Calculations on the Ni3PdSc4(10-10) surface (space group No. 166) (6.5 Å thick film) with r²SCAN+rVV10 yield a DOS within ~0.2 eV of EF of 0.730 states/eV per atom.
Calculations on the (110) surface of Sc2ZnGa (space group Fm-3m) (4.7 Å film) with WC (remark: doubtful) yield a DOS within ~0.2 eV of EF of 1.188 states/eV per atom.
Calculations on a slab model of the (11-20) surface of Al2Y4La (around 8 Å in thickness, indices relative to the ordered structure's axes) with HSE12 yield a DOS within ~0.2 eV of EF of 0.796 states/eV per atom.
Calculations on the (11-20) surface of AuInSb (space group P3m1) (8.1 Å film) with SOGGA yield a DOS within ~0.2 eV of EF of 0.516 states/eV per atom.
With rMS-RPBEl, we obtain for an isolated sheet of monoclinic VTe2 (1-layer slab) a DOS within ~0.2 eV of EF of 0.408 states/eV per atom, a degree of spin polarisation around EF of 59.75 % and a maximum local spin moment of 1.565 μ_B.
Calculations on Ni3CoFe2 (space group No. 65) with DFT-PBEsol yield a DOS within ~0.2 eV of EF of 0.738 states/eV per atom, a degree of spin polarisation around EF of -55.93 %, a Voigt–Reuss–Hill shear modulus of 108.6 GPa, an isotropic Young's modulus in the Voigt–Reuss–Hill (VRH) scheme of 279.9 GPa, a maximum local spin moment of 2.684 μ_B and a Poisson's ratio (Voigt–Reuss–Hill average) of 0.289.
Calculations on a slab model of the (001) surface of Ga2La3Ge4 (thickness ≈ 8 Å, indices referred to the ordered cell, Zn substituted for the outermost Ga) with HISS+SOC yield a DOS within ~0.2 eV of EF of 0.276 states/eV per atom.
Calculations on Zn5PdPt4 (space group No. 123) with DFT-PBEsol yield a DOS within ~0.2 eV of EF of 0.221 states/eV per atom.